1. rhombohedral TlKF2 [R-3m, no. 166]: PBEsol+D3(BJ) Debye temperature ΘD from the average sound velocity 209.4 K
2. Sc2ZrRu3Si3 [Amm2]: GGA-PBEsol Debye temperature ΘD from the average sound velocity 511.1 K
3. orthorhombic ordered VTa0.5Nb0.5C2 [Pmmm, no. 47]: GGA-PBEsol Debye temperature ΘD from the average sound velocity 762.8 K
4. M'-type LuTaO4: r²SCAN Debye temperature ΘD from the average sound velocity 405.5 K